First-principles data

1. a-SiO2 with CH3 bonded to surface Si at 4.1 groups/nm², C atom (in a molecule with no bond to the surface; bonded to H, 2 C and Hf; one of 5 alike) of intact adsorbed HfCp(NMe2)3, coverage 0.69 per nm²: PBEsol ΔSCF on r²SCAN+rVV10 geometries (remark: its lab check passed, but had no case like this; one small patch, and a learned potential made the glass) EB(C 1s) (adsorbate-free surface E_vac = 0, calibrated to one experimental line) 289.18 eV
2. Ru(0001)-(2×2) with 0.25 ML of O in hcp sites, C atom (bonded to 3 H and N; C-N 1.45 Å; one of 3 alike) of intact adsorbed Al(NMe2)3, coverage 0.99 per nm²: r²SCAN ΔSCF on r²SCAN+rVV10 geometries (remark: its lab check passed, but had no case like this) BE(C 1s) relative to the Fermi edge with single-line experimental calibration 285.28 eV